DFT results

crystal	system	method	remark	built-in voltage (top electron barrier minus bottom, at zero displacement field) [V]
short-circuited Ru(0001)/Hf0.5Zr0.5O2(111)/Ru(0001) capacitor with a polar Pca2_1 film	6 cation planes thick, ordered alloy, hcp Ru strained to fit the film, abrupt single-domain model, polarization counted from cubic fluorite, with 1/2 F added for each outermost cation at its top interface	r2SCAN+rVV10	not checked against measurements; such voltages were far off in lab checks, mostly with the wrong sign	-0.03
short-circuited Al(111)/wurtzite Al0.67Sc0.33N(0001)/Al(111) capacitor	8 cation planes thick, ordered alloy with zigzag chains of the rarer cation, fcc Al strained to fit the film, abrupt single-domain model, with 1/3 N removed and 1/3 O added for each outermost cation at its top interface	RPBE on r2SCAN+rVV10 geometries	not checked against measurements; an electrode reconstructed; such voltages were far off in lab checks, mostly with the wrong sign	-0.34
short-circuited Mo(110)/Hf0.5Zr0.5O2(001)/Mo(110) capacitor with a polar Pca2_1 film	8 cation planes thick, ordered alloy, bcc Mo strained to fit the film, abrupt single-domain model, polarization counted from cubic fluorite, with W in place of all the outermost cations and 1 O added for each outermost cation at its top interface	RPBE on r2SCAN+rVV10 geometries	not checked against measurements; such voltages were far off in lab checks, mostly with the wrong sign	0.26